DFT results

Hf$_{6}$C$_{3}$N (C2) by r2SCAN => average Hf-site bond length (4 nearest neighbors) 2.277 Å